DFT results

Calculations on InGaZnO4:Se (R3m) at a doping concentration of 7.7×10²⁰ cm⁻³ (1.56% of O replaced) (layered host with Ga and Zn in separate planes, neutral periodic dopants, site surrounded by 1 Ga and 3 Zn, undoped r2SCAN lattice kept, Wyckoff site symmetry 3m, no SOC) with r²SCAN (remark: not checked against measurements; another form is close in energy, and other methods may prefer it) yield a CBM shift upon doping, with host-core alignment of 0.050 eV, a Bloch spectral weight of the CB edge of 98 % and a CBM weight on Se of 0.7 %.
With TASK on r²SCAN+rVV10 geometries, we obtain for C-doped 2H-WSe2 (P63/mmc) with 2.08% of Se sites substituted (6.7×10²⁰ cm⁻³) (bulk layered material, ordered neutral dopants, lattice constants fixed at pristine r2SCAN+rVV10 values, SOC neglected) (remark: not checked against measurements) a CBM shift upon doping, with host-core alignment of 0.077 eV, a Bloch spectral weight of the CB edge of 89 % and a CBM weight on C of 0.2 %.